Calculated properties

According to r2SCAN+rVV10, Co3AsP (P4/nmm) has a heat of formation of -0.2 eV/atom. According to r2SCAN+rVV10, orthorhombic PtSi2P4 (Pca21) has a heat of formation of -0.3 eV/atom. According to HSE06, monoclinic BaPdAl2O5 (C2) has a heat of formation of -2.5 eV/atom. At the r2SCAN level, Ni3O4 (Cmmm) shows a heat of formation of -1.1 eV/atom.